In5As2Sb3 [Imm2, #44] was studied in PET-OMat-S (machine-learned potential) (remark: without LO-TO splitting), where its highest optical phonon frequency at Γ equals 198 cm-1.